Simulation summary

Q: What does r2SCAN+rVV10 with HSE06 band edges give for monolayer BiOBr stacked on monolayer MoSi₂N₄ (remark: this method failed a lab check: barrier for holes)?
A: The E_v(bottom layer) - E_v(top layer) is 1.998 eV.

Task: estimate the r2SCAN+rVV10 result for a film of t-ZrO₂(001) on hexagonal Co(101̄0) (remark: this method missed its lab check).
Answer: bulk static ε_r of the film material along the surface normal 18.1 and bulk ε_∞,zz of the film material (z along the film normal) 4.73

Task: estimate the HSE06 with spin–orbit coupling result for the GaSb–AlAsSb (Sb content 81.25%) heterointerface, coherently strained to (001)-oriented AlP₀.₀₆₂₅Sb₀.₉₃₇₅.
Answer: E_c(second layer) - E_c(first layer) 0.326 eV, E_v(first layer) - E_v(second layer) 0.530 eV, calculated energy gap of the first layer 0.568 eV and calculated energy gap of the second layer 1.424 eV

Q: What does r2SCAN with hybrid band edges give for amorphous Nb0.6Hf0.4O1.97N0.22 on GaN (remark: a learned potential made the glass)?
A: The E_v(semiconductor) - E_v(insulator) is 0.557 eV.

Task: estimate the r²SCAN result for the Y/AlGaSb₂(001) interface.
Answer: γ_int -2.36 J/m²

Q: What does r2SCAN+rVV10 with HSE06 band edges give for the AlAs(110)/MgAl₂O₄(110) heterojunction?
A: The E_v(film) - E_v(substrate) is 3.80 eV and the E_c(film) - E_c(substrate) is -1.49 eV.

Q: What does r2SCAN+rVV10 give for Re(0001) on WO3(001) (monoclinic tungsten trioxide structure) (remark: the interface didn't stay intact)?
A: The interfacial distance is 1.03 Å.

Q: What does r2SCAN+rVV10 with HSE06 band edges give for the cubic HfO₂(111)/GeS(100) heterojunction?
A: The E_v(film) - E_v(substrate) is -2.76 eV and the E_c(film) - E_c(substrate) is 0.98 eV.

Q: What does r2SCAN with HSE06 band edges give for the CaGe/4H-SiC(0001̄) interface (remark: this method failed its lab check)?
A: The φ_Bn is 2.49 eV and the φ_Bp is 0.64 eV.

Task: estimate the r²SCAN result for the Al₀.₂₅Ga₀.₇₅N/GaN(0001) heterojunction with an interfacial Cu interstitial (0.95×10¹⁴ atoms/cm²).
Answer: segregation energy from bulk GaN -0.06 eV and segregation energy from bulk Al₀.₂₅Ga₀.₇₅N -0.02 eV

Q: What does r2SCAN with HSE06 band edges give for crystalline TaVN₂ on a-HfO₂, interfacial oxygen 7 nm⁻² (remark: a learned potential made the glass; doubtful)?
A: The φ_Bp is 2.945 eV.

Q: What does r2SCAN+rVV10 give for a film of tetragonal YSi₂(001) on LiGa(100)?
A: The work of separation W_sep is 1.68 J/m², the minimum interfacial distance is 2.39 Å and the work function of the film minus that of the substrate is 0.78 eV.

Q: What does r²SCAN give for Cl as an interstitial at the interface of Sc3Si5(11-20) on Si(001) (0.56×10¹⁴ per cm²) (remark: another sort of site lies lower; an idealized interface; this method failed its lab check)?
A: The segregation energy from bulk Si is -3.19 eV, the segregation energy from bulk Sc₃Si₅ is -1.88 eV and the change in n-type Schottky barrier height (doped − undoped) is 0.03 eV.

Task: estimate the r2SCAN+rVV10 with HSE06 band edges result for the ThNiSn(110)/PbZrO₃(100) heterojunction.
Answer: E_v(film) - E_v(substrate) 2.44 eV and E_c(film) - E_c(substrate) -0.86 eV

Q: What does r2SCAN+rVV10 with HSE06 band edges give for F-43m AlP(110) on I-42d ZnGeAs2(110), fit 4 (remark: this method missed its lab check)?
A: The E_v(film) - E_v(substrate) is -1.30 eV and the E_c(film) - E_c(substrate) is -0.05 eV.

Q: What does r2SCAN+rVV10 with HSE06 band edges give for tetragonal YSi₂(001) on CdSnAs₂(100) (remark: this method failed a lab check: a barrier's change between two metals on one substrate)?
A: The φ_Bn is -0.28 eV and the φ_Bp is 0.47 eV.